Calculated properties

compound; space group; functional; ΔH_f [eV per atom]
rhombohedral ZrTiCSe; R3m; DFT-LDA; -1.27